First-principles data

[MS-PBEl] Ba2CaMgN8 (C2) (remark: doubtful: the cell and its end members may not have kept one structure): energy relative to the composition-weighted average of BaCaN₄ and BaMgN₄ in their C2 forms = 26.82 meV atom⁻¹